Calculated properties

## IrSn2 (311) [Fm-3m], 9.6 Å film
WC results
remark: doubtful: it includes the strain energy of another functional's geometry
γ_surf: 1.34 J/m^2

## B2 VRu [Pm-3m], (110) surface, 10.5 Å film
rVV10 results
remark: doubtful: it includes the strain energy of another functional's geometry
γ_surf: 2.47 J/m^2

## Cd2HgTe3 [Imm2], (010) surface, 20.7 Å film
DFT-PBEsol results
γ_surf: 0.27 J/m^2

## vacancy-ordered double perovskite Rb2HfCl6 (111) [Fm-3m], 5.8 Å film
DFT-r2SCAN results
γ_surf: 0.08 J/m^2

## SrTiN2 (100) [P4/nmm], 13.5 Å film
DFT-PBEsol results
γ_surf: 1.33 J/m^2

## LaIrAs2 [R-3m], (11-20) surface, 10.2 Å film
GAM results
remark: doubtful: it includes the strain energy of another functional's geometry
γ_surf: 0.70 J/m^2

## FrLuS2 (11-20) [R-3m], 4.0 Å film
DFT-r2SCAN results
γ_surf: 0.34 J/m^2

## Hf4FePt (101) [P4/mcc], 4.2 Å film
DFT-r2SCAN results
γ_surf: 1.93 J/m^2

## Ta6Fe7 (10-11) [R-3m], 4.1 Å film
DFT-PBEsol results
γ_surf: 3.37 J/m^2

## Y2ZrIr3 [P63/mmc], (10-10) surface, 14.6 Å film
DFT-HSE06 results
remark: doubtful: it includes the strain energy of another functional's geometry
γ_surf: 1.89 J/m^2

## Zr3NbPd2 (101) [P4/mmm], 12.7 Å film
PET-OMat-S (machine-learned potential) results
γ_surf: 1.77 J/m^2

## CoNiZn2 (110) [Fm-3m], 4.0 Å film
DFT-r2SCAN results
remark: doubtful: it includes the strain energy of another functional's geometry
γ_surf: 1.45 J/m^2

## CsInBr3 (110) [Fm-3m], 12.1 Å film
r²SCAN+rVV10 results
γ_surf: 0.19 J/m^2

## Ti2NiAu (110) [P4mm], 6.7 Å film
HISS results
remark: doubtful: it includes the strain energy of another functional's geometry
γ_surf: 1.75 J/m^2

## Ba2Au6AgZn (010) [C2/m], 10.3 Å film
DFT-PBEsol results
γ_surf: 0.70 J/m^2

## Rh2Pd (0001) [P-3m1], 6.6 Å film
WC results
remark: doubtful: it includes the strain energy of another functional's geometry
γ_surf: 2.61 J/m^2